Computed values

Formula  Space group  System  Functional  Remark  Result
Al₂Ga₃As₃Sb₂  #8  Se_As defect (next to 1 Al and 3 Ga), 1 in every 9 substituted  PET-OMat-S (machine-learned potential)  -  substitution energy -0.16 eV
Rh₄YGe₂ (001) surface  #136  3.8 Å thin film  HISS  doubtful: it includes the strain energy of another functional's geometry  surface energy 1.95 J/m2
ordered InP₀.₃₇₅As₀.₆₂₅  #160  neutral P_In defect (site 2 of 8), 48-atom supercell  GGA-PBEsol  doubtful  net spin moment of the cell 0.222 μB; largest spin moment on one atom 0.024 μB
Mg2Al2Se5  P-3m1  sheet, 1 layer  GW (G0W0@PBEsol)  -  calculated smallest direct gap 2.990 eV
PtNi₃Nb₈  #107  -  MACE-MPA-0 (machine-learned potential)  -  shear modulus (Hill average) 65.65 GPa; Young's modulus (Hill average) 177.0 GPa; highest zone-centre vibration of the computed cell 225.1 cm⁻¹; energy of mixing from Nb2Pt and Nb2Ni in the P4/nmm structure -7.955 meV/atom; Poisson's ratio (Hill average) 0.348; longitudinal speed of sound in a polycrystal 5.434 km/s
Sc₂SiTe  #166  -  r2SCAN+SOC  -  density of states within about 0.2 eV of the Fermi level 0.155 states/eV per atom; mean Fermi velocity 5.681 10⁵ m/s
Ni₂Rh₂AsP  #99  neutral Rh_As defect, 24-atom supercell  r²SCAN  doubtful: the average over energy may be far from the value at the Fermi level itself, and can even change the other way  density of states within about 0.4 eV of the Fermi level 0.547 states/eV per atom
PbCoO₆At (112̄0) surface  #149  7.8 Å thin film  r2SCAN+rVV10  doubtful: it includes the strain energy of another functional's geometry  surface energy 0.86 J/m2
Ni₃TlO₆ (010) surface  #12  12.7 Å thin film  GGA-PBEsol  -  density of states within about 0.2 eV of the Fermi level 0.439 states/eV per atom; spin polarisation near the Fermi level -33.03 %; largest spin moment on one atom 0.578 μB
Zn₃Zr (0001) surface  #194  8.6 Å thin film  GGA-PBEsol  -  surface energy 1.62 J/m2
PdLi₂I₆  -  Na_Li defect in a sheet, 1 in every 8 substituted  AM05  -  ionization energy 6.12 eV
InSbSe₃  -  Hg_In defect in a sheet, 1 in every 4 substituted  LDA  doubtful: it includes the strain energy of another functional's geometry  substitution energy 1.16 eV
HgZnTe2  Pmn21  (100) surface, 4.4 Å film  LDA  -  electron affinity 3.58 eV
InPd₃As  #1  -  GGA-PBEsol  -  density of states within about 0.4 eV of the Fermi level 0.391 states/eV per atom
YMg₂ (001) surface  #141  13.8 Å thin film  HSE  -  work function 2.98 eV
MgZn3S2Se2  P3m1  neutral Zn interstitial, 64-atom cell, from the pure elements  SevenNet-0 (machine-learned potential)  -  formation energy 1.62 eV
NaC (010) surface  #71  8.1 Å thin film  r²SCAN  -  surface energy 0.58 J/m2
Al₂CuPtRu₂  #123  Zn_Pt defect, 1 in every 4 substituted  GGA-PBEsol  -  density of states within about 0.4 eV of the Fermi level 0.794 states/eV per atom
GeTe₂  -  (001)-oriented film, ≈12 Å thick, Te → S substitution at the outermost Te sites  BEEF-vdW  -  calculated band gap 0.45 eV
IrW  -  (110)-oriented film, ≈8 Å thick, Ir → Al substitution at the outermost Ir sites  LDA  -  density of states within about 0.2 eV of the Fermi level 0.741 states/eV per atom
SrIr2In2  P4/nmm  -  GGA-PBEsol  -  density of states within about 0.4 eV of the Fermi level 0.443 states/eV per atom
MoSnTe₄  #187  -  HSE12s  doubtful  density of states within about 0.4 eV of the Fermi level 0.335 states/eV per atom
L12 GaFe₃ (311) surface  #221  4.3 Å thin film  r²SCAN  -  density of states within about 0.2 eV of the Fermi level 0.576 states/eV per atom; spin polarisation near the Fermi level -35.08 %; largest spin moment on one atom 3.003 μB
YSr₂S₃  #164  -  GGA-PBEsol  without LO-TO splitting  highest zone-center phonon frequency 276 cm-1
AlGa₂N₃  #115  neutral V_N defect (site 1 of 3), 48-atom supercell  r²SCAN  doubtful  net spin moment of the cell 1 μB
Na₂KP (100) surface  #59  4.9 Å thin film  HSE  -  calculated smallest direct gap 0.861 eV
FeRuP₄  #10  -  LDA  doubtful: the gap is so narrow that the bands may be inverted  hole mass (harmonic mean over directions) 0.606 m_e
TiTa₂C₃  #47  neutral V_C defect (site 1 of 4), relative to the pure elements, supercell of 48 atoms  vdW-DF3-opt1  doubtful: it includes the strain energy of another functional's geometry  formation energy 0.90 eV
MnBaN₃  -  (100)-oriented film, ca. 8 Å thick, in the ordered crystal's own setting, outermost Mn sites occupied by Re  HISS  -  density of states within about 0.2 eV of the Fermi level 0.308 states/eV per atom
TaHf₂S₄Se₂  #12  two-dimensional crystal, 2-layer-thick film  LDA  -  work function 5.45 eV
BaLa3  P4/mmm  (110) surface, 5.2 Å film  r²SCAN  -  mean distance to the nearest neighbour 3.611 Å; distance between the film's outermost nuclei 3.626 Å; shortest distance between two atoms 3.360 Å
In₃Au₁₂Cr  #123  neutral V_Au defect (site 4 of 5), 32-atom supercell  r2SCAN+rVV10  -  density of states within about 0.4 eV of the Fermi level 0.352 states/eV per atom; spin polarisation near the Fermi level 2.30 %; net spin moment of the cell 8.986 μB; largest spin moment on one atom 4.025 μB